DFT results

B2GP-PLYP-D3(BJ)//ωB97X-D3(BJ) run on the gas-phase ion-pair formation e⁻ + MoCl5(NMe3) → MoCl4(NMe3)⁺ + Cl⁻ + e⁻ (remark: not checked against measurements) finished: reaction threshold energy from thermochemistry at 0 K = 6.17 eV